Task: estimate the rev-vdW-DF2//r2SCAN+rVV10 result for the reaction Cl(g) → Cl(surface) on Al(110) surface carrying 17.8 adsorbed chlorine atoms per nm², with no termination before adsorption (cell area 0.90 nm²) (remark: r2SCAN+rVV10 missed its lab check; a rebuilt layer, which a real surface needn't reach).
Answer: mean reaction energy between zero coverage and this coverage -3.62 eV

Q: What does RPBE//r2SCAN+rVV10 give for the reaction NH2(surface) + 1/2 F2(g) → F(surface) + 1/2 N2(g) + H2(g) on NH<sub>2</sub>/NH-terminated a-Si<sub>3</sub>N<sub>4</sub> after NH<sub>2</sub> → F exchange at 2.6 sites/nm² (rearranged structure) (cell area 1.16 nm²) (remark: not checked against measurements; its edge-sharing tetrahedra may be unusually reactive; one patch of a glass that a learned potential made)?
A: The mean reaction energy between zero coverage and this coverage is -2.97 eV.

Task: estimate the RPBE//r2SCAN+rVV10 result for the reaction OH(surface) + HF(g) → F(surface) + H2O(g) on (0001) face of α-quartz SiO<sub>2</sub> with 9.7 geminal silanols per nm², after 9.7 OH per nm² were substituted by F (cell area 1.44 nm²) (remark: not checked against measurements).
Answer: mean reaction energy between zero coverage and this coverage -0.30 eV and mean reaction energy between 6.3 nm⁻² and this coverage -0.31 eV

Task: estimate the rev-vdW-DF2//r2SCAN+rVV10 result for the reaction HF(g) → HF(surface, split or whole) on hydroxylated monoclinic-phase HfO<sub>2</sub>(-111) with 2.3 terminal OH/nm² and 2.3 bridging OH/nm², after adsorbing 6.1 HF/nm² (cell area 1.31 nm²) (remark: not checked against measurements; a rebuilt layer, which a real surface needn't reach).
Answer: mean reaction energy between zero coverage and this coverage -1.47 eV and mean reaction energy between 4.6 nm⁻² and this coverage -1.01 eV

Task: estimate the r2SCAN+rVV10 result for the reaction HF(g) → HF(surface, split or whole) on 4H-SiC(0001), with one H on each top Si atom, after adsorbing 1.0 HF per nm² (cell area 0.98 nm²) (remark: this method missed its lab check on metals; a rebuilt layer, which a real surface needn't reach; on the hexagonally stacked one of this polytype's two terraces).
Answer: mean reaction energy between zero coverage and this coverage -0.03 eV

Q: What does r2SCAN+rVV10 give for the reaction HF(g) → HF(surface, split or whole) on initially bare α-Al2O3(0001), after adsorbing 2.9 HF per nm² (1.37 nm² cell) (remark: not checked against measurements)?
A: The mean reaction energy between zero coverage and this coverage is -2.38 eV and the mean reaction energy between 0.7 nm⁻² and this coverage is -2.36 eV.

Task: estimate the rev-vdW-DF2//r2SCAN+rVV10 result for the reaction 1/2 Cl2(g) → Cl(surface) on Mo(110) surface carrying 14.3 adsorbed chlorine atoms per nm², with no termination before adsorption (cell area 0.84 nm²) (remark: r2SCAN+rVV10 missed its lab check; a rebuilt layer, which a real surface needn't reach).
Answer: mean reaction energy between zero coverage and this coverage -2.07 eV and mean reaction energy between 10.7 nm⁻² and this coverage -0.78 eV

Q: What does HSE06//r2SCAN+rVV10 give for the reaction HBr(g) → HBr(surface, split or whole) on initially bare Ge(100), with buckled dimers (p(2×2)), after adsorbing 0.8 HBr per nm² (1.28 nm² cell) (remark: r2SCAN+rVV10 missed its lab check on metals)?
A: The mean reaction energy between zero coverage and this coverage is -1.92 eV.

Task: estimate the RPBE//r2SCAN+rVV10 result for the reaction F(g) → F(surface) on Cu(111) surface carrying 4.6 adsorbed fluorine atoms per nm², with no termination before adsorption (cell area 0.66 nm²) (remark: r2SCAN+rVV10 missed its lab check).
Answer: mean reaction energy between zero coverage and this coverage -3.42 eV

Task: estimate the HSE06//r2SCAN+rVV10 result for the reaction HCl(g) → HCl(surface, split or whole) on initially bare Si0.5Ge0.5(100), with buckled dimers (p(2×2)), after adsorbing 3.3 HCl per nm² (1.23 nm² cell) (remark: r2SCAN+rVV10 missed its lab check on metals; one random arrangement of the alloy).
Answer: mean reaction energy between zero coverage and this coverage -2.36 eV and mean reaction energy between 1.6 nm⁻² and this coverage -2.45 eV

Q: What does r2SCAN+rVV10 give for the reaction 1/2 Br2(g) → Br(surface) on NiAl(110) surface carrying 1.1 adsorbed bromine atoms per nm², with no adsorbates beforehand (cell area 0.92 nm²) (remark: this method missed its lab check)?
A: The mean reaction energy between zero coverage and this coverage is -1.92 eV.

Task: estimate the HSE06//r2SCAN+rVV10 result for the reaction HF(g) → F(surface) + 1/2 H2(g) on F-covered diamond(100) at 23.7 F atoms/nm², starting from the clean (2×1) symmetric-dimer surface (cell area 1.01 nm²) (remark: r2SCAN+rVV10 missed its lab check on metals; a rebuilt layer, which a real surface needn't reach; r2SCAN+rVV10's magnetism here may be an artefact).
Answer: mean reaction energy between zero coverage and this coverage -0.12 eV

Task: estimate the r2SCAN+rVV10 result for the reaction HBr(g) → Br(surface) + 1/2 H2(g) on initially bare Si(100), with buckled dimers (p(2×2)), after adsorbing 6.8 Br per nm² (1.18 nm² cell) (remark: this method missed its lab check on metals).
Answer: mean reaction energy between zero coverage and this coverage -1.94 eV

Task: estimate the RPBE//r2SCAN+rVV10 result for the reaction O(surface) + F2(g) → 2 F(surface) + 1/2 O2(g) on fluorinated bixbyite In<sub>2</sub>O<sub>3</sub>(111) with 3.4 bridging F/nm², after substituting 2 F for each of 1.1 O/nm² (cell area 1.78 nm²) (remark: not checked against measurements).
Answer: mean reaction energy between zero coverage and this coverage -3.81 eV

Task: estimate the HSE06//r2SCAN+rVV10 result for the reaction HF(g) → HF(surface, split or whole) on InP(110) slab with 2.0 HF per nm² adsorbed on its originally bare surface (cell area 1.47 nm²) (remark: r2SCAN+rVV10 missed its lab check on metals; a rebuilt layer, which a real surface needn't reach).
Answer: mean reaction energy between zero coverage and this coverage -0.85 eV and mean reaction energy between 0.7 nm⁻² and this coverage -0.92 eV

Task: estimate the RPBE//r2SCAN+rVV10 result for the reaction HCl(g) → HCl(surface, split or whole) on AlN(10-10), with one NH2 on each top Al and one H on each top N, after adsorbing 6.5 HCl per nm² (0.93 nm² cell) (remark: not checked against measurements).
Answer: mean reaction energy between zero coverage and this coverage -1.01 eV and mean reaction energy between 4.3 nm⁻² and this coverage -1.39 eV